[mBEEF] ordered Hf0.5Zr3Ti2.5FeSe2 (space group Cm): average DOS within approximately ±0.4 eV of the Fermi level = 0.744 states/eV per atom